AM05 predicts that the neodymium rhodium germanide NdRh6Ge4 (P-6m2) has a volume of 15 A^3/atom. PET-OMat-S (machine-learned potential) gives Al$_{4}$N$_{2}$PAs (R3m, rhombohedral) (biaxially strained by +1.2% in the (11$\bar{2}$0) plane) a strain energy per atom of 3.240 meV per atom and an average in-plane normal stress (+ tensile, − compressive) of 2.693 GPa. rVV10 gives Ti$_{3}$Se$_{2}$Te$_{4}$ (P$\bar{3}$m1, trigonal) a second-order elastic constant C$_{33}$ of 45.58 GPa, a second-order elastic constant C$_{44}$ of 15.02 GPa and a Voigt-Reuss-Hill Poisson ratio ν$_{VRH}$ of 0.257. HSE06 predicts that V$_{4}$Mo$_{3}$Ru$_{2}$ (P$\bar{3}$m1, trigonal) (under 8 GPa pressure) has a theoretical band-gap energy of 0.0 eV. MS0 gives ordered Si$_{0.5}$Ge$_{0.5}$C (P3m1, trigonal) (under 2 GPa pressure) a hole effective mass (harmonic mean over directions) of 0.553 m_e. TASK predicts that Ag$_{2}$CaSiS$_{4}$ (Pmn2$_{1}$, orthorhombic) has a median of the energy distribution of optical transitions of 7.598 eV. PBEsol gives TaNb$_{2}$Si$_{2}$ (P4/mbm, tetragonal) (biaxially strained by +1.6% in the (110) plane) a DOS within ~0.2 eV of E$_{F}$ of 0.619 states/eV per atom, a strain energy per atom of 8.854 meV per atom and an average in-plane normal stress (+ tensile, − compressive) of 5.954 GPa. BEEF-vdW predicts that Zr5Al3 (I4/mcm) (-2.25% uniaxial strain along [001]) (remark: doubtful: the average over energy may be far from the value at the Fermi level itself, and can even change the other way) has a DOS within ~0.4 eV of E$_{F}$ of 1.116 states/eV per atom.